DFT results

An O atom (bonded to 2 Ga and 2 Zn at 1.90 to 2.35 Å) in amorphous GaZnO_x (Ga/Zn = 1/1) (quenched structure 1, no defects) was studied in HSE06 on r2SCAN geometries (remark: such values missed their lab check; a learned potential made the glass), where its quadrupole coupling C_Q of ¹⁷O equals -3.89 MHz.

An O atom (bonded to 1 In, 1 Ga and 1 Zn; 2.85 Å from the defect) at an O vacancy holding two H (charge 0; as two H on metals; the missing O was bonded to 2 Ga and 1 Zn; nearest metals Ga at 1.7 Å, Zn at 2.0 Å, Ga at 2.0 Å, Ga at 3.1 Å and In at 3.4 Å) in In-Ga-Zn oxide (amorphous, 1:3:2 metal atomic ratio) was studied in HSE06 on r2SCAN geometries (remark: such values missed their lab check; a learned potential made the glass), where its quadrupole coupling C_Q of ¹⁷O equals 4.25 MHz.

Within r2SCAN with semicore states, an O atom (bonded to 2 In and 2 Zn at 1.98 to 2.38 Å) in amorphous InZnO_x (In/Zn = 1/1) (quenched structure 3, no defects) (remark: such values missed their lab check; a learned potential made the glass) is found to have a quadrupole coupling C_Q of ¹⁷O of 1.69 MHz.

An O atom (bonded to 1 In and 2 Ga; to 1 In and 3 Ga without the defect; 3.58 Å from the defect) at interstitial H (charge -1; as a hydroxyl; nearest metals In at 2.6 Å, Ga at 2.6 Å, In at 2.6 Å, Ga at 2.9 Å and Ga at 3.3 Å) in amorphous In-Ga-Zn oxide (In:Ga:Zn = 1:2:1) was studied in HSE06 on r2SCAN geometries (remark: such values missed their lab check; a learned potential made the glass; metals trap two of the electrons, and in HSE06 such forms are almost never as stable as charge +1; includes a lasting rearrangement of the glass; the sign means little, as η is near 1), where its quadrupole coupling C_Q of ¹⁷O equals -5.07 MHz.

Within r²SCAN, an O atom (bonded to 4 Zn; 2.85 Å from the defect) at an O vacancy (charge 0; the missing O was bonded to 2 In and 2 Zn; nearest metals Zn at 1.7 Å, In at 1.9 Å, In at 2.1 Å, Zn at 2.6 Å and Zn at 3.2 Å) in amorphous InGaZnO4 cooled from the melt at 270 K/ps (remark: such values missed their lab check; a learned potential made the glass) is found to have a quadrupole coupling C_Q of ¹⁷O of 3.22 MHz and a field-gradient asymmetry η of 0.63.

Within HSE06 on r2SCAN geometries, an O atom (neighbours Ga at 1.86 Å (which has 4 O), Zn at 1.94 Å (4 O), In at 2.21 Å (5 O); 2.61 Å from the defect) at an O vacancy (charge +2; the missing O was bonded to 2 In and 2 Zn; nearest metals Zn at 2.4 Å, In at 2.4 Å, In at 2.4 Å, Zn at 2.9 Å and Zn at 3.4 Å) in In-Ga-Zn oxide (amorphous, 1:1:4 metal atomic ratio) (remark: such values missed their lab check; a learned potential made the glass) is found to have a quadrupole coupling C_Q of ¹⁷O of 4.89 MHz and a field-gradient asymmetry η of 0.33.

Within HSE06 on r2SCAN geometries, an O atom (neighbours Ga at 1.86 Å (which has 4 O), Zn at 1.95 Å (4 O), Zn at 2.00 Å (3 O), Zn at 2.24 Å (4 O); 2.69 Å from the defect) at an O vacancy (charge 0; the missing O was bonded to 4 Zn; nearest metals Zn at 1.6 Å, Zn at 1.7 Å, Zn at 1.8 Å, Zn at 1.9 Å and Zn at 2.7 Å) in In-Ga-Zn oxide (amorphous, 1:3:6 metal atomic ratio) (remark: such values missed their lab check; a learned potential made the glass) is found to have a quadrupole coupling C_Q of ¹⁷O of 3.37 MHz and a field-gradient asymmetry η of 0.33.

Within HSE06 on r2SCAN geometries, an O atom (bonded to 3 In and 1 Zn; to 2 In and 1 Zn without the defect; 3.57 Å from the defect) at an O vacancy (charge +2; the missing O was bonded to 4 In; nearest metals In at 2.2 Å, In at 2.5 Å, In at 2.6 Å, In at 2.6 Å and Zn at 2.9 Å) in amorphous InZnO_x (In/Zn = 1/3) (remark: such values missed their lab check; a learned potential made the glass) is found to have a quadrupole coupling C_Q of ¹⁷O of -2.56 MHz.

Within LAK on r2SCAN geometries, an O atom (bonded to 2 Ga and 1 Zn; 3.23 Å from the defect) at an O vacancy (charge +2; the missing O was bonded to 2 Ga and 1 Zn; nearest metals Ga at 2.1 Å, Zn at 2.4 Å, Zn at 3.1 Å, Ga at 3.2 Å and Zn at 3.5 Å) in In-Ga-Zn oxide (amorphous, 1:1:2 metal atomic ratio) (remark: such values missed their lab check; a learned potential made the glass) is found to have a quadrupole coupling C_Q of ¹⁷O of 5.04 MHz.

An O atom (bonded to 2 In and 2 Zn at 1.96 to 2.24 Å) in In-Ga-Zn oxide (amorphous, 2:2:1 metal atomic ratio) (quenched structure 8, no defects) was studied in r2SCAN with semicore states (remark: such values missed their lab check; a learned potential made the glass), where its quadrupole coupling C_Q of ¹⁷O equals 2.80 MHz.

An O atom (bonded to 2 In and 2 Zn at 1.94 to 2.23 Å) in In-Ga-Zn oxide (amorphous, 2:1:2 metal atomic ratio) (quenched structure 4, no defects) was studied in r²SCAN (remark: such values missed their lab check; a learned potential made the glass), where its quadrupole coupling C_Q of ¹⁷O equals 1.65 MHz and its field-gradient asymmetry η equals 0.42.

Within HSE06 on r2SCAN geometries, an O atom (neighbours Ga at 1.88 Å (which has 4 O), Zn at 1.98 Å (4 O), Zn at 2.01 Å (5 O); 2.98 Å from the defect) at an O vacancy holding one H (charge +1; as H on metal; the missing O was bonded to 2 Ga and 1 Zn; nearest metals Ga at 1.7 Å, Zn at 1.8 Å, Ga at 3.0 Å, Zn at 3.5 Å and Zn at 3.5 Å) in amorphous GaZnO_x (Ga/Zn = 1/5) (remark: such values missed their lab check; a learned potential made the glass; includes a lasting rearrangement of the glass) is found to have a quadrupole coupling C_Q of ¹⁷O of 5.45 MHz and a field-gradient asymmetry η of 0.34.

Within HSE06 on r2SCAN geometries, an O atom (bonded to 2 In, 1 Ga and 1 Zn; 2.58 Å from the defect) at interstitial H (charge -1; as H on metal; nearest metals Zn at 1.7 Å, In at 2.1 Å, Ga at 2.2 Å, In at 3.2 Å and In at 3.7 Å) in In-Ga-Zn oxide (amorphous, 4:1:1 metal atomic ratio) (remark: such values missed their lab check; a learned potential made the glass; usually not the lowest form at this charge; includes a lasting rearrangement of the glass) is found to have a quadrupole coupling C_Q of ¹⁷O of -3.46 MHz.

Within HSE06 on r2SCAN geometries, an O atom (bonded to 3 Ga at 1.83 to 2.06 Å) in amorphous In-Ga oxide (In:Ga = 1:2) (defect-free, quenched sample 1) (remark: such values missed their lab check; a learned potential made the glass) is found to have a quadrupole coupling C_Q of ¹⁷O of 4.48 MHz.

Within r²SCAN, an O atom (bonded to 2 In and 2 Ga at 1.88 to 2.51 Å) in In-Ga-Zn oxide (amorphous, 2:1:1 metal atomic ratio) (quenched structure 4, no defects) (remark: such values missed their lab check; a learned potential made the glass; the sign means little, as η is near 1) is found to have a quadrupole coupling C_Q of ¹⁷O of 2.72 MHz and a field-gradient asymmetry η of 0.98.

An O atom (bonded to 3 In; 3.11 Å from the defect) at an O vacancy holding two H (charge +2; as one H on metal and a hydroxyl; the missing O was bonded to 3 In and 1 Zn; nearest metals In at 1.9 Å, In at 2.3 Å, Zn at 2.6 Å, In at 2.8 Å and In at 3.4 Å) in In-Ga-Zn oxide (amorphous, 10:1:1 metal atomic ratio) was studied in LAK on r2SCAN geometries (remark: such values missed their lab check; a learned potential made the glass), where its quadrupole coupling C_Q of ¹⁷O equals -3.46 MHz.

An O atom (bonded to 2 In and 1 Ga; 2.72 Å from the defect) at interstitial H (charge +1; as a hydroxyl; nearest metals In at 2.8 Å, Ga at 2.9 Å, In at 2.9 Å, In at 3.1 Å and In at 3.1 Å) in amorphous InGaO_x (In/Ga = 3/1) was studied in HSE06 on r2SCAN geometries (remark: such values missed their lab check; a learned potential made the glass; includes a lasting rearrangement of the glass), where its quadrupole coupling C_Q of ¹⁷O equals 5.03 MHz.

Within r²SCAN, an O atom (bonded to 2 In and 1 Ga; 2.61 Å from the defect) at interstitial H (charge -1; as H on metal; nearest metals Ga at 1.6 Å, Ga at 2.0 Å, Zn at 2.6 Å, Zn at 3.1 Å and In at 3.3 Å) in In-Ga-Zn oxide (amorphous, 2:1:3 metal atomic ratio) (remark: such values missed their lab check; a learned potential made the glass; usually not the lowest form at this charge) is found to have a quadrupole coupling C_Q of ¹⁷O of 4.75 MHz and a field-gradient asymmetry η of 0.47.

An O atom (bonded to 2 In and 1 Zn at 1.86 to 2.05 Å) in In-Ga-Zn oxide (amorphous, 4:2:3 metal atomic ratio) (quenched structure 6, no defects) was studied in r2SCAN with semicore states (remark: such values missed their lab check; a learned potential made the glass), where its quadrupole coupling C_Q of ¹⁷O equals 5.51 MHz.

An O atom (bonded to 3 Ga; 3.79 Å from the defect) (the highest in coupling of 3 such) at interstitial H (charge -1; as a hydroxyl; nearest metals Ga at 2.4 Å, In at 2.4 Å, Ga at 2.6 Å, Ga at 2.7 Å and Ga at 3.3 Å) in In-Ga-Zn oxide (amorphous, 1:4:1 metal atomic ratio) was studied in LAK on r2SCAN geometries (remark: such values missed their lab check; a learned potential made the glass; metals trap two of the electrons, and in HSE06 such forms are almost never as stable as charge +1; includes a lasting rearrangement of the glass), where its quadrupole coupling C_Q of ¹⁷O equals 4.97 MHz.

Within r²SCAN, an O atom (bonded to 3 Ga at 1.85 to 1.93 Å) in amorphous GaZnO_x (Ga/Zn = 2/1) (quenched structure 2, no defects) (remark: such values missed their lab check; a learned potential made the glass) is found to have a quadrupole coupling C_Q of ¹⁷O of 6.30 MHz and a field-gradient asymmetry η of 0.27.

Within HSE06 on r2SCAN geometries, an O atom (bonded to 2 In and 1 Ga; 2.94 Å from the defect) at an O vacancy (charge +2; the missing O was bonded to 2 In, 1 Ga and 1 Zn; nearest metals Zn at 2.5 Å, In at 2.8 Å, Ga at 2.8 Å, In at 3.3 Å and In at 3.5 Å) in amorphous In-Ga-Zn oxide (In:Ga:Zn = 3:2:1) (remark: such values missed their lab check; a learned potential made the glass; includes a lasting rearrangement of the glass) is found to have a quadrupole coupling C_Q of ¹⁷O of 6.08 MHz.